ωB97X-D3(BJ) predicts that the gas-phase proton-transfer reaction RhF6 + HI → RhF5I + HF (remark: spin-contaminated; a ground state's spin is unsure) has a ΔS of reaction at 1 bar and 298 K of 16.3 J/(mol K).

PBEsol on rescaled r2SCAN geometries predicts that interstitial F (F_i) diffusion in N3Ta4 [I4/mmm, no. 139] (on the way F takes a site of N and pushes that atom out) (remark: not checked against measurements) has a migration barrier for 3D diffusion without ZPE correction of 2.84 eV and an activation energy for three-dimensional migration including r2SCAN zero-point energy of 2.84 eV.

transition-state theory on r2SCAN+rVV10 gives a single W adatom on Ta(110) with Ag in a quarter of its top layer (remark: not checked against measurements; the added element's arrangement is assumed; the prefactor is assumed, and may be tenfold off) an exchange rate per path with a surface atom at 25 °C of 3.8 s⁻¹, an exchange rate per path with a surface atom at 100 °C of 940 s⁻¹, an exchange rate per path with a surface atom at 250 °C of 500000 s⁻¹ and an exchange rate per path with a surface atom at 400 °C of 1.6e+07 s⁻¹.

HISS predicts that a pair made of a Ba-for-Hf substitution and a F-for-O substitution in baddeleyite-type hafnium oxide (on the O site with 3 Hf neighbours at a mean 2.08 Å, net spin 1 μB at charge -2 and 0 μB at charge -3) (remark: it has rearranged away from the named sites; one charge is never the lowest (negative U); this method missed its lab check) has an ε(2-/3-) − Ev of 6.31 eV and an Ec − ε(2-/3-) of 0.27 eV.

HSE06-D3(BJ)//r2SCAN+rVV10 gives the etch step (*Ge)GeF3 + HF(g) → *GeH + GeF4(g) (HF breaking the last Ge-Ge back bond) on H-terminated Ge(111) (one H per surface Ge atom) (1.25 nm² cell) (remark: its k-points omit Γ, so the gap may be too wide) a calculated band gap of the thin slab before the reaction step, including surface states of 1.82 eV, a highest occupied level of the slab relative to the vacuum level before reaction of -5.74 eV, an energy of the lowest unoccupied state of the initial slab, referenced to vacuum of -3.93 eV, a calculated energy gap Eg of the thin slab with its surface states at the transition state of 1.83 eV, a calculated post-step slab gap (thin slab, incl. surface states, free of gaseous products) of 1.82 eV and a vacuum-referenced energy of the slab's highest occupied state after reaction and desorption of any volatile product of -4.87 eV.

hybrid DFT (HSE06) predicts that a regular O atom (as a self-trapping site) near the interface of amorphous Al2O3 on amorphous InGaZn4O7 (5.6 Å into the amorphous InGaZn4O7 from interface 1, at a site bonded to 1 In + 2 Zn) (remark: one site in one model) has a total spin magnetic moment (q = 0) of 0.00 μB.

transition-state theory with Eckart tunneling on PW6B95-D3(BJ)//ωB97X-D3(BJ) gives the gas-phase proton-transfer reaction SiH2I2 + HN(CH3)2 → SiHI2N(CH3)2 + H2 (remark: the same calculation in ωB97M-V missed its lab check on rates) a log₁₀ of the second-order rate constant (cm³ molecule⁻¹ s⁻¹) in the infinite-pressure limit at 100 °C of -30.1, a log₁₀ of the second-order rate constant (cm³ molecule⁻¹ s⁻¹) in the infinite-pressure limit at 200 °C of -27.1, a log₁₀ of the second-order rate constant (cm³ molecule⁻¹ s⁻¹) in the infinite-pressure limit at 300 °C of -25.0 and a log₁₀ of the second-order rate constant (cm³ molecule⁻¹ s⁻¹) in the infinite-pressure limit at 400 °C of -23.4.

optB88-vdW//rev-vdW-DF2 gives CH2 adsorbed on Rh(111) precovered with 11.9 F per nm² (1.01 nm² cell) (remark: the same calculation in rev-vdW-DF2 missed its lab check on clean surfaces) a formation energy w.r.t. CH4(g) + H2(g) of 1.08 eV and a ΔE_ads relative to the clean surface (positive = weaker adsorption) of 0.33 eV.

DFT (LDA) gives a bilayer of H-WSeTe (Te-W-Se from the bottom) on H-WSeTe (Se-W-Te from the bottom) sliding from AbA BaB to AbA CbC stacking (sites lettered from the bottom, anions in capitals) (remark: not checked against measurements; the LDA lacks long-range dispersion) an Eb per unit area between layers stacked AbA BaB of 15.40 meV Å⁻².

HSE06 on r2SCAN geometries gives an In atom (bonded to 5 O and 1 H; to 6 O without the defect; 1.99 Å from the defect) at an O vacancy holding one H (charge -1; as H on metal; the missing O was bonded to 3 In and 1 Ga; nearest metals Ga at 1.8 Å, In at 2.2 Å, In at 2.4 Å, In at 2.7 Å and Ga at 2.8 Å) in amorphous oxide of In and Ga in the atomic ratio 1:2 (remark: such values missed their lab check, which had only other elements; a learned potential made the glass; metals trap two of the electrons, and in HSE06 such forms are almost never as stable as charge +1; includes a lasting rearrangement of the glass) a ¹¹⁵In NMR quadrupolar coupling parameter C_Q of 199 MHz.

ωB97X-D3(BJ) gives the activated complex through which SiH2Cl2 oxidatively adds to IrCl3 in the gas phase to yield Ir(SiH2Cl)Cl4 (triplet path) an absolute frequency of the imaginary mode of 119 cm⁻¹, a Hirshfeld fragment charge (first reactant) of -0.11 e and a total spin population on the atoms of the first reactant of 2.01.

DD-PBE0 on HSE06 geometries gives Sc on Zr's site next to interstitial H in monoclinic ZrO2 [P21/c] (charge +1, spin 1/2, about C1 symmetry, nucleus: Zr with 7 O at 2.02 to 2.29 Å, 2.18 Å from the atom with the most spin) (remark: a lower, rearranged state exists; the isotropic part is numerically unsure by about 3 MHz; the isotropic part lacks core polarization) a ⁹¹Zr isotropic hyperfine coupling constant of 10.5 MHz.

r2SCAN ΔSCF on r2SCAN+rVV10 geometries gives an F atom (bonded to W; F-W 1.84 Å; one of 2 alike) of intact adsorbed WF6 on clean GaN(10-10) surface (coverage 1.01 per nm²) (remark: not checked against measurements; partly dissociated, with a bond stretched by over 18%; less sure, as electrons probably drifted into a level that the hole pulls down) a F 1s XPS chemical shift referenced to the F atom bonded to W in the free WF6 molecule of -3.15 eV and a final-state effect on the F 1s core-electron binding energy shift from F bonded to W in gaseous WF6 of -1.90 eV.

DD-PBE0 on HSE06 geometries predicts that a pair made of a Ca-for-Al substitution and a Ca-for-Al substitution in aluminum nitride (charge -1, spin 1/2, about Cs symmetry, nucleus: Al with 4 N at 1.84 to 1.89 Å, 1.84 Å from the atom with the most spin, mean of 2 alike) has a ²⁷Al CQ of 4.35 MHz and a spin density integrated over the atom's Voronoi cell of -0.002 electrons.

r2SCAN with HSE06 band edges predicts that a Ru-for-Al substitution in ordered AlSb0.125As0.875 [F-43m, no. 216] (an ordered alloy, on the 16e site with 3 As + 1 Sb neighbours at a mean 2.49 Å, in the growth that favours it most, with chemical potentials relative to the elements of -1.22 eV for Ru and -0.54 eV for Al) (remark: the defect may not keep this charge in a larger cell; not checked against measurements) has a defect formation energy ΔHD,q (q = +2, EF = EV) of 2.89 eV.

DFT (r2SCAN) predicts that an undercoordinated Si atom with three O neighbours near the interface of 4H-SiC/SiO2 on the polar faces of the 4H-SiC (4.6 Å into the amorphous SiO2 from interface 1, the Si face, (0001), of 4H-SiC against SiO2, total charge 0, reaction: Si• + H2S → Si-SH + H) (remark: one path at one site in one model; not checked against measurements) has a ΔEIS vs. DB⁰ + H2S(g) of 0.06 eV, an energy of the transition state with respect to the neutral dangling bond plus free H2S of 0.35 eV and a formation energy of the final state from the neutral dangling bond and gas-phase H2S of 0.30 eV.